1. BaMg2Ga (P4/nmm): DFT (r2SCAN) 5p-projected electron count per Ba site in the occupied bands 6.0, mean energy of the filled barium 5p states measured from the Fermi level -13.78 eV, 4s-projected electron count per Ga site in the occupied bands 1.7, mean energy of the filled gallium 4s states measured from the Fermi level -5.84 eV, 4p-projected electron count per Ga site in the occupied bands 3.6, mean energy of the filled gallium 4p states measured from the Fermi level -1.33 eV
2. CsRbAg2HfTe4 (P2): r²SCAN+rVV10 5d-projected electron count per Hf site in the occupied bands 3.0, 5s-projected electron count per Te site in the occupied bands 1.8, centre of gravity of the occupied Te 5s states with respect to the top of the valence band -10.69 eV, 5p-projected electron count per Te site in the occupied bands 4.7, centre of gravity of the occupied Te 5p states with respect to the top of the valence band -2.05 eV
3. SnSiP3 (Pnma): DFT (r2SCAN) ε1 at 633 nm 10, imaginary relative permittivity (2nk) at 633 nm 16
4. rubidium barium tin phosphide Rb4Ba2SnP4 (Cc): r²SCAN+rVV10 shifted to the HSE06 gap refractive index along a* (λ = 589 nm) 2.83, refractive index along the c axis at 589 nm 2.88, RI at 589 nm (along b) 2.91
5. cesium lithium erbium iodide CsLi2ErI6 (R-3): r²SCAN+rVV10 volume per atom 43.5 A^3/atom
6. intermetallic Mg5Rh4Ir (P4/mmm): DFT (r2SCAN) spectral width of the hyperbolic regime 0.00 eV, interband ε2 averaged over 800–2500 nm 14
7. strontium platinum boride SrPt2B (P6_222): DFT (r2SCAN) interband ε2 at 0.5 eV 77, interband ε2 at 0.75 eV 28, interband ε2 at 1 eV 19, interband ε2 at 1.25 eV 28, interband ε2 at 1.5 eV 23, interband ε2 at 2 eV 15
8. TlCsSiTeSe2 (C2/m): r²SCAN+rVV10 5p-projected electron count per Cs site in the occupied bands 6.0, centre of gravity of the occupied Cs 5p states with respect to the top of the valence band -8.08 eV, 6s-projected electron count per Tl site in the occupied bands 1.9, centre of gravity of the occupied Tl 6s states with respect to the top of the valence band -4.33 eV, 6p-projected electron count per Tl site in the occupied bands 1.0, 3p-projected electron count per Si site in the occupied bands 2.4
9. PdCsI2Br6 (C2): r²SCAN+rVV10 shifted to the HSE06 gap real part of the refractive index at 589 nm with the electric field 21° off the a axis 2.25, refractive index (589 nm, 19° from c) 2.29, RI at 589 nm (along b) 2.99
10. Nb4Al2CN (P-3m1): DFT (r2SCAN) reflectance dip wavelength 480 nm, reflectivity at the dip 44 %
11. intermetallic Y2PtAu (Amm2): DFT (r2SCAN) N(EF) including spin-orbit coupling 0.54 per eV per atom
12. C12H7LaN2O7 (Cc): r²SCAN+rVV10 formation enthalpy -0.75 eV/atom
13. thulium cobalt carbide TmCoC2 (Amm2): DFT (r2SCAN) C11 242 GPa, C12 80.9 GPa, C13 100 GPa, C22 442 GPa, C23 196 GPa, C33 364 GPa
14. Sb2O2Se (I4/mmm): DFT (r2SCAN) ⟨V_Bader⟩(Sb) 16.9 Å3, ⟨V_Bader⟩(O) 11.8 Å3, ⟨V_Bader⟩(Se) 27.4 Å3
15. bismuth nickel oxide BiNi2O4 (Fd-3m): r²SCAN+U local magnetic moment on Bi -0.05 Bohr magnetons, local magnetic moment on Ni 1.65 Bohr magnetons, local magnetic moment on O -0.05 Bohr magnetons
16. NaMoS2O8 (P-3): r²SCAN+U volume per atom 12.8 A^3/atom
17. intermetallic Ca3In2Ga4 (C2/m): DFT (r2SCAN) interband ε2 at 0.5 eV 34, interband ε2 at 0.75 eV 22, interband ε2 at 1 eV 19, interband ε2 at 1.25 eV 24, interband ε2 at 1.5 eV 26, interband ε2 at 2 eV 27
18. pyrochroite Mn(OH)2 (P-3m1): r²SCAN+U+rVV10 net magnetic moment μ 0.00 μB/atom
19. Fe3Ge (Fm-3m): DFT (r2SCAN) local magnetic moment on Ge -0.06 Bohr magnetons
20. intermetallic Au6GaSn2 (C2/m): DFT (r2SCAN) unscreened free-electron (Drude) plasma energy 5.70 eV, minimum unscreened plasma energy over polarizations 4.93 eV, energy of the lowest plasmon mode 11.21 eV, −ε1/ε2 at 633 nm 0.70, fraction of incident sunlight absorbed by an opaque specimen 28 %, visible light transmittance of a 10 nm film 21 %
21. C13H18N2O (P2_1): r²SCAN+rVV10 bulk modulus B0 11 GPa
22. strontium copper oxide Sr2Cu2O5 (Pbam): DFT (r2SCAN) ε1 at 633 nm 1.0, imaginary relative permittivity (2nk) at 633 nm 11
23. yttrium manganese phosphide YMn4P2 (P4_2/mnm): DFT (r2SCAN) C11 153 GPa, C12 41.7 GPa, C13 49.4 GPa, C33 215 GPa, C44 87.2 GPa, C66 99.9 GPa
24. intermetallic ZrAgAu (P2_1/m): DFT (r2SCAN) plasma frequency ωp 2.59 eV, vF,rms 4.11 ×10⁵ m/s, product of electrical resistivity ρ and carrier mean free path λ 32.1 ×10⁻¹⁶ Ω m², smallest principal plasma frequency 1.35 eV, maximum Drude plasma frequency 3.68 eV, resistivity scaling figure of merit ρλ for the best axis 16.5 ×10⁻¹⁶ Ω m²